Relaxed structures from a DFT study of C on O's site next to Hf on Al's site in Al2O3 (R-3c)

They can include metastable forms and reference structures, such as a clean host or a free molecule. Learned potentials proposed many of the starting structures, and made any amorphous part.

A periodic cell (Al75CHfO113, charge -1), relaxed in r2SCAN:
190
Lattice="4.7594 10.9914 -4.332 7.1392 -9.6175 -4.332 -11.8986 -1.3739 -4.332" pbc="T T T"
O -0.726 -1.469 -11.912
O 1.658 0.107 -11.893
O -0.939 1.384 -11.889
Al 0 0.009 -11.073
Al 0.005 -2.742 -10.588
Al -2.376 1.375 -10.588
Al 2.382 1.37 -10.595
O -4.017 -1.266 -9.751
O 3.303 -0.009 -9.754
O 5.497 1.26 -9.765
O -1.669 -5.389 -9.734
O -3.849 -4.096 -9.712
O 0.918 -4.124 -9.745
O -1.646 -2.857 -9.743
O 3.097 -2.852 -9.747
O 0.725 -1.261 -9.743
O 5.49 -1.258 -9.75
O -1.459 -0.001 -9.744
O -4.022 1.261 -9.748
O 0.729 1.265 -9.74
O -1.656 2.858 -9.747
O 3.106 2.859 -9.747
O -3.83 4.118 -9.748
O 0.923 4.123 -9.736
O -1.656 5.391 -9.74
Al -4.777 -5.475 -8.877
Al -0.008 -5.504 -8.912
Al -2.376 -1.377 -8.905
Al 2.376 -1.372 -8.906
Al 7.146 -1.367 -8.904
Al -4.756 2.741 -8.904
Al 4.756 2.733 -8.929
Al -0.006 2.753 -8.908
Al -2.377 6.875 -8.903
Al -4.767 -8.237 -8.414
Al -2.386 -4.127 -8.416
Al 2.368 -4.123 -8.419
Al -4.757 -0.004 -8.423
Al -0.002 -0.001 -8.425
Al 4.766 -0.016 -8.438
Al 9.523 0.008 -8.425
Al -2.39 4.123 -8.425
Al 2.384 4.119 -8.42
Al -4.76 8.254 -8.416
O -0.919 -9.622 -7.57
O -3.109 -8.353 -7.564
O -0.727 -6.754 -7.565
O 1.453 -5.495 -7.575
O -5.497 -4.232 -7.567
O -0.732 -4.234 -7.582
O 4.001 -4.223 -7.568
O -3.103 -2.637 -7.574
O 1.641 -2.64 -7.581
O 6.388 -2.614 -7.573
O -5.655 -1.392 -7.588
O -0.922 -1.374 -7.584
O 3.834 -1.38 -7.584
O 8.597 -1.352 -7.575
O -3.11 -0.116 -7.584
O 1.655 -0.128 -7.596
O 6.414 -0.111 -7.587
O -5.479 1.483 -7.581
O -0.746 1.482 -7.593
O 4.051 1.461 -7.637
O 8.793 1.487 -7.583
O -3.299 2.744 -7.58
O 1.462 2.747 -7.571
O 6.238 2.734 -7.597
O -5.447 4.028 -7.586
O -0.749 4.008 -7.608
O 4.043 4.016 -7.587
O 8.782 4.012 -7.581
O -7.852 5.641 -7.57
O -3.109 5.615 -7.582
O 1.656 5.606 -7.568
O -5.672 6.883 -7.568
O -0.927 6.878 -7.586
O -3.107 8.137 -7.582
O -5.503 -6.755 -7.548
O -3.305 -5.482 -7.549
O -7.899 2.838 -7.542
Al 2.401 1.333 -6.75
Al -0.03 5.503 -6.754
Al -7.142 -6.875 -6.733
Al -2.382 -6.868 -6.735
Al 2.376 -6.87 -6.742
Al -4.753 -2.752 -6.737
Al -0.009 -2.752 -6.742
Al 4.745 -2.745 -6.732
Al 9.522 -2.729 -6.727
Al -7.145 1.385 -6.73
Al -2.395 1.365 -6.739
Al 7.161 1.357 -6.741
Al -4.751 5.505 -6.733
Al 4.769 5.523 -6.746
Al -2.377 9.622 -6.745
Al 2.382 -9.616 -6.262
Al -0.002 -5.498 -6.259
Al 4.753 -5.489 -6.253
Al -7.13 -1.373 -6.26
Al -2.382 -1.378 -6.259
Al 2.368 -1.394 -6.253
Al 7.137 -1.375 -6.252
Al -0.037 2.709 -6.273
Al 4.838 2.732 -6.314
Al -4.759 2.752 -6.255
Al -2.395 6.884 -6.254
Al 2.381 6.907 -6.262
Al 7.161 6.871 -6.257
Al -4.764 -5.5 -6.242
Al -9.592 2.703 -6.186
O 0.909 1.322 -5.481
O 3.242 2.478 -5.542
O 0.566 4.265 -5.489
O 3.109 -8.133 -5.417
O 0.921 -6.875 -5.416
O 5.662 -6.867 -5.413
O -1.65 -5.609 -5.41
O 3.103 -5.608 -5.413
O -8.78 -4.006 -5.413
O -4.031 -4.012 -5.404
O 0.728 -4.015 -5.421
O 5.474 -4.001 -5.401
O -1.464 -2.751 -5.427
O 3.293 -2.756 -5.41
O -6.213 -2.746 -5.413
O -8.792 -1.48 -5.417
O -4.027 -1.489 -5.413
O 0.714 -1.498 -5.422
O 5.486 -1.486 -5.412
O -6.397 0.104 -5.412
O -1.663 0.105 -5.423
O 3.106 0.052 -5.397
O -3.843 1.369 -5.417
O 5.715 1.357 -5.431
O -6.38 2.638 -5.387
O -1.67 2.629 -5.414
O -4.032 4.238 -5.411
O 5.511 4.238 -5.44
O -1.505 5.53 -5.405
O 3.41 5.662 -5.438
O 0.718 6.771 -5.425
O 5.55 6.793 -5.403
O 3.11 8.382 -5.414
O 0.918 9.622 -5.418
O 7.824 -5.575 -5.315
O -8.546 1.386 -5.348
Al 4.76 -8.239 -4.573
Al -2.372 -4.122 -4.573
Al 2.373 -4.127 -4.572
Al -9.532 0.01 -4.589
Al -4.762 -0.004 -4.576
Al -0.014 -0.001 -4.575
Al 4.772 -0.004 -4.577
Hf 2.365 3.981 -4.577
Al -2.389 4.129 -4.567
Al 4.763 8.257 -4.571
Al 2.382 -6.87 -4.098
Al -4.757 -2.746 -4.092
Al 0.003 -2.74 -4.097
Al 4.752 -2.748 -4.085
Al -7.135 1.372 -4.078
Al -2.393 1.371 -4.09
Al -0.048 5.522 -4.068
Al 4.818 5.556 -4.093
Al 2.381 1.27 -4.009
O 1.656 -5.386 -3.255
O -0.914 -4.105 -3.278
O 1.655 -2.873 -3.252
O -5.488 -1.267 -3.253
O -0.746 -1.279 -3.252
O -3.313 -0.003 -3.253
O 4.097 1.223 -3.252
O -3.126 2.857 -3.253
O 3.838 -4.126 -3.244
O -3.109 -2.854 -3.248
O 4.034 -1.277 -3.236
O 1.429 -0.092 -3.249
O -0.773 1.221 -3.24
O -5.487 1.259 -3.243
C 1.675 2.795 -3.169
O -0.981 4.153 -3.236
O 1.587 5.508 -3.219
Al -2.38 -1.362 -2.408
Al 2.381 -1.399 -2.395
Al -0.02 2.734 -2.42
Al -0.002 0 -1.914
O 0.925 -1.379 -1.072
O -1.663 -0.109 -1.079
O 0.671 1.431 -0.977
